First-principles data

OH-terminated 4H-SiC(0001) (one OH per surface Si atom), band of the Si-O stretch of OH bonded to Hf and Si (2 modes per cell) at the reacting site after the step O-H* + Hf(NMe2)4 → O-Hf(NMe2)3* + HNMe2, slab model with a cell area of 1.0 nm²; r²SCAN+rVV10 (remark: an idealized termination; the product may have lower forms); harmonic vibrational frequency of the band's lowest mode 765 cm^-1; highest harmonic normal-mode frequency within the band 790 cm^-1
hydroxylated (101) face of α-cristobalite SiO2 with 4.9 OH nm⁻² present as single silanols, band of the umbrella of CH3 bonded to Si (3 modes per cell) at the reacting site before the step O-SiMe3* + BCl3 → O-BCl2* + SiMe3Cl (earlier: SiMe3(NMe2) binds at O-H and loses NMe2 as HNMe2), slab model with a cell area of 1.6 nm²; r²SCAN+rVV10 (remark: such values missed their lab check in r2SCAN+rVV10); harmonic vibrational frequency of the band's lowest mode 1268 cm^-1; highest harmonic normal-mode frequency within the band 1279 cm^-1